bixbyite yttria, complex formed by a Ge-on-Y substitution and a Ge-on-Y substitution, in its lowest form at each charge; HSE (remark: not checked against measurements); change in formation energy at a hydrostatic volume change of -1.5% (charge 0) -83 meV; change in formation energy at a hydrostatic volume change of +1.5% (charge 0) 58 meV; change in formation energy at -2% biaxial strain in the (001) plane in the most favourable orientation (charge 0) -206 meV; change in formation energy at +2% biaxial strain in the (001) plane in the most favourable orientation (charge 0) 0 meV; change in formation energy at -1% strain under uniaxial stress along [110] in the most favourable orientation (charge 0) -59 meV; change in formation energy at +1% strain under uniaxial stress along [110] in the most favourable orientation (charge 0) -17 meV
baddeleyite-type hafnia, complex formed by a Sc-on-Hf substitution and a C-on-O substitution, charge +1, spin 1, on the O site with 3 Hf at a mean 2.08 Å, about C1 symmetry, nucleus: O with 3 Hf at 2.05 to 2.12 Å, 2.74 Å from the atom with the most spin; HSE (remark: the ground state is unsure; the sign means little, as η is near 1); quadrupole coupling eQVzz/h of ¹⁷O 0.71 MHz; field-gradient asymmetry η 0.95
layered hexagonal (held flat) GaN with Fe on 4.17% of the cation sites, stress-free, one quasi-random Ga46Fe2N48 cell; r²SCAN+rVV10 (remark: not checked against measurements); energy relative to the wurtzite phase 470.4 meV per formula unit
reaction Al(N(CH3)2)2(iPr-amd)* → Al(N(CH3)2)2* + iPr-amd* on Al-terminated Ni2Al3(10-11), iPr-amd: N,N'-diisopropylacetamidinate; rev-vdW-DF2; Al-N distance in the transition state (breaking bond) 2.64 Å; magnitude of the transition state's imaginary frequency (rigid slab) 79 cm-1; net Bader charge on the adsorbate in the transition state -1.61 e; zero-point correction to the forward barrier -0.05 eV
Ge dangling bond (backed by two Ge and one O) with added O near the interface of GeO2 on Ge(001), 0.8 Å into the Ge from interface 1; HSE (remark: one site in one model; a lower structure may be missing; the passivant also bonds to other atoms; includes a wider rearrangement of the stack; its depth differs with its charge; this method missed its lab check); transition level above valence band of Ge (+1/-1) 0.14 eV
diamond-cubic Ge (Fd-3m), Bi on Ge's site next to S on Ge's site, at the measured lattice, charge 0, spin 1/2, about Cs symmetry, nucleus: Ge with 4 Ge at 2.45 Å, 6.22 Å from the atom with the most spin; r²SCAN on HSE06 geometries (remark: this charge is never the stable one; sensitive to the k-mesh); net spin on the atom (in its Voronoi cell) 0.008 electrons
gas-phase pre-insertion complex of RuCl2(CO)3 and SiCl2 leading to Ru(SiCl3)Cl(CO)3, singlet; PW6B95-D3(BJ)//ωB97X-D3(BJ) (remark: not checked against measurements); enthalpy at 298 K relative to the separated reactants -136.8 kJ/mol
initially uncovered monoclinic-phase WO3 (001) facet following adsorption of 1.8 HCl per square nanometre, removal of one surface atom as WO2Cl2(g), 1.08 nm² cell; r²SCAN+rVV10 (remark: not checked against measurements; an upper bound); removal energy (at the easiest site found, with any ligands taken from the surface) 4.45 eV